Calculated properties

## C16 Zr2Ni (I4/mcm), (101) surface, 4.1 Å film
PET-OMAD-S (machine-learned potential) results
surface formation energy: 1.8 J m⁻²

## ordered Sc0.5Ga0.5N(11-20) surface (P3m1), 6.7 Å film
DFT (PBEsol) results
surface formation energy: 1.5 J m⁻²